Calculated properties

## Cu(111) (clean) vs. a-SiO$_2$ (4.1 OH nm⁻²), initial uptake of Hf(NO3)4 after the inhibitor aniline (100 Pa; a layer with a one-molecule gap in each cell wherever it stays), precursor supplied at 10 Pa
transition-state theory on optB88-vdW//r2SCAN+rVV10 (no better than guessing on published processes) results
remark: r2SCAN+rVV10 missed its lab check on sticking probabilities; first steps on ideal surfaces, not a film's selectivity; one patch of a glass that a learned potential made; the limits are for a further step that takes 1 s or no time; the slab has a lower form; this approach missed its lab check on selectivity; uptake on Cu(111) is rough
lower limit of log10 of the uptake rate on Cu(111) over that on SiO2 (150 °C): 0.0
upper limit of log10 of the uptake rate on Cu(111) over that on SiO2 (150 °C): 1.5

## amorphous In-Ga-Zn oxide (In:Ga:Zn = 1:1:4), Ga atom (bonded to 5 O; 3.89 Å from the defect) at an O vacancy holding one H (charge -1; as H on metal; the missing O was bonded to 1 In and 3 Zn; nearest metals Ga at 1.5 Å, In at 1.8 Å, Zn at 2.5 Å, Zn at 2.6 Å and Zn at 3.3 Å)
DFT (r2SCAN) results
remark: not checked against measurements; a learned potential made the glass; metals trap two of the electrons, and in HSE06 such forms are almost never as stable as charge +1; without the cell's charged background, about 0.2 eV higher per unit of positive charge; with the core hole its sign may differ
initial-state Ga 1s binding-energy shift (relative to its element's mean in the defect-free film): -0.36 eV
initial-state Ga 1s binding-energy shift (relative to the same atom without the defect): -0.04 eV

## loss of one H atom from adsorbed CH$_2$CH(CH)O to the Rh(211) surface, leaving CH$_2$CH(C)O* and H*
RPBE//rev-vdW-DF2 results
activation barrier from the adsorbed reactant: 0.48 eV

## O-site F in amorphous In-Zn mixed oxide ([In]:[Zn] = 5:1), charge +1, as a fluoride ion, with F bonded to Zn at 2.04 Å, Zn at 2.09 Å, In at 2.12 Å
DFT (r2SCAN) results
remark: a learned potential made the glass
highest harmonic wavenumber of the defect's atoms, with the host held: 394 cm-1
Bader charge of that F: -0.79 e

## single Se atom on freestanding 1L h-BN with one V_B defect, in the landing configuration
HSE06-D3(BJ) on r2SCAN+rVV10 geometries results
net spin moment: 1 μB
calculated gap between the filled and empty levels at Γ (in a periodic sheet of 71 atoms): 2.20 eV

## short-circuited VN(111)/ZrO$_2$(001)/VN(111) capacitor with a polar Pca2_1 film and N-terminated electrodes, 8-cation-layer film, NaCl-type VN coherently strained to it, single domain, atomically abrupt interfaces, cubic fluorite as the polarization reference
r2SCAN+rVV10 results
remark: not checked against measurements; the electrode is strained by up to 5.0%; an electrode reconstructed
out-of-plane zero-field polarization of the structure in the film's middle (counted from cubic fluorite): 63.2 μC/cm²
electric displacement field in the film's middle: 64.5 μC/cm²
out-of-plane strain in the film's middle (relative to the bulk at the same in-plane lattice): -0.7 %

## InCl$_2$(NSi$_2$H$_6$)(g) dissociating to InCl$_2$(g) and NSi$_2$H$_6$(g)
PBE0-D3(BJ)//ωB97X-D3(BJ) results
remark: not checked against measurements
bond dissociation energy at 0 K: 3.05 eV

## amorphous phase of In-Ga-Zn-O with 3:1:2 cation stoichiometry, O atom (neighbours Zn at 2.00 Å (which has 4 O), Zn at 2.00 Å (4 O), Ga at 2.09 Å (5 O), In at 2.16 Å (6 O)), pristine, quenched model 1, 1 eV broadening, energies calibrated against the measured ZnO peak
r2SCAN with half a core hole results
remark: such values missed their lab check; a learned potential made the glass
onset of the O K-edge absorption (where the cross-section reaches 0.25 Mb): 531.40 eV
centroid of the O K-edge absorption (over 528 to 548 eV): 538.88 eV
peak energy of the O K-edge absorption (1st of 4 peaks): 533.8 eV
peak energy of the O K-edge absorption (2nd of 4 peaks): 537.0 eV
peak energy of the O K-edge absorption (3rd of 4 peaks): 539.3 eV
peak energy of the O K-edge absorption (4th of 4 peaks): 541.8 eV

## polar orthorhombic (Pca21) HfO$_2$ with Sr on 3.12% of the cation sites and compensating vacancies on 1.56% of the O sites, (111) film, in-plane biaxial strain -1%, a single quasi-random Hf$_{31}$SrO$_{63}$ configuration, best (lowest) unconstrained path found for reversing P in 32 f.u.
r2SCAN+rVV10 results
remark: not checked against measurements
switching barrier: 38.9 meV per formula unit

## low-density a-InGaZnO$_4$ (ρ = 4.75 g/cm³), In atom (neighbours O at 1.99, 2.03, 2.07 and 2.15 Å; nearest metal Ga at 2.90 Å; 4.58 Å from the defect) at an O vacancy (charge +1; the missing O was bonded to 1 In, 1 Ga and 1 Zn; nearest metals Zn at 1.9 Å, In at 2.1 Å, Ga at 2.1 Å, Ga at 3.1 Å and Zn at 3.7 Å)
HSE06 on r2SCAN geometries results
remark: a learned potential made the glass; this form is never the stable one in HSE06
net s spin on the atom (in its PAW sphere): 0.001 electrons
net p spin on the atom (in its PAW sphere): 0.001 electrons
net d spin on the atom (in its PAW sphere): 0.001 electrons

## orthorhombic Y$_5$Ge$_4$ (space group Cmce), relaxed using the r2SCAN functional, b the shortest axis and a the longest
HSE06 + Boltzmann transport with a constant mean free path results
remark: the same calculation in r2SCAN missed its lab check; so anisotropic that a polycrystal's value can lie far from the mean
apparent carrier density from the size of the mean Hall coefficient at 295 K: 0.945 ×10²² cm⁻³
Hall mobility at 295 K per nm of mean free path: 1.85 cm²/(V s)

## dissociative attachment process e + TeHF → F⁻ + TeH in the gas phase
CCSD(T)//ωB97X-D3(BJ) results
remark: not checked against measurements
thermochemical threshold energy at 0 K: 0.07 eV

## Zn adatom on freestanding h-BN (monolayer) with a four-atom pore, made by removing one N and its three neighbours, with each of the 6 rim atoms capped by a single H, at the transition state for crossing the sheet
r2SCAN+rVV10 results
deformation energy of the sheet: 0.55 eV

## bare NiSi(010), in the setting Pnma, whose b is the shortest axis, O atom (in OH; bonded to H, and to Si of the surface) of reacted CF3COOH (split into OH (on Si) and C2F3O (on Ni and Si)), coverage 0.89 per nm²
PBEsol ΔSCF on r2SCAN+rVV10 geometries results
remark: its lab check passed, but had no case like this; the thin slab distorts; the surface is metastable, as it has a lower form; other products may be lower
core-level O 1s binding energy (from the Fermi level, calibrated to one measured line): 531.32 eV

## hydrogenated amorphous SiCN with 39 atomic percent hydrogen (simulated as Si$_{36}$N$_{22}$C$_{28}$H$_{54}$), reaction Si-CH3 + CH3OH → Si-OCH3 + CH4 of one molecule with one Si-CH3 bond, at the top of the barrier for cleaving one typical 1.87 Å bond between the attacked Si center with 1 N and 3 C ligands and a leaving C connected to 3 H and 1 Si at 111, 111 and 112 degrees to that bond
r2SCAN+rVV10 results
remark: the glass is a bond-switching model
Bader charge of the attacked Si: 2.85 e
Bader charge of the leaving C: -0.53 e
Bader charge of the molecule's O: -1.24 e
Bader charge of the transferred H: 0.35 e

## hydroxyl-terminated α-Al$_2$O$_3$(0001) at a bridging OH coverage of 15.3 nm⁻², surface O atom (bonded to 2 Al, and to Si of the adsorbate; accepting an H bond from O; 0.2 Å above the adsorbate-free surface's top heavy atom) beside the adsorbed product of the step O-H* + SiHCl3 → O-SiHCl2* + HCl, surface coverage 0.73 nm⁻²
r2SCAN+rVV10 results
remark: the product may have lower forms
shortest bond length O-Al: 1.85 Å
longest bond length O-Al: 2.08 Å
bond length O-Si (to the adsorbate): 1.60 Å
hydrogen-bond length from H to its acceptor (accepted from O): 2.28 Å